Calculated properties

formula	case	method	remark	activation energy relative to the separately adsorbed reactants [eV]
step in which adsorbed CCHO and adsorbed O react to give adsorbed CCO and adsorbed OH on Mo(321)	-	optB88-vdW//rev-vdW-DF2	the same calculation in rev-vdW-DF2 missed its lab check	1.65
reaction Ru(dmbd)* + O* → Ru(CH3C(CH)C(CH2)CH3)* + OH* on Ru(0001)	dmbd: 2,3-dimethylbutadiene	rev-vdW-DF2	this method missed its lab check	1.68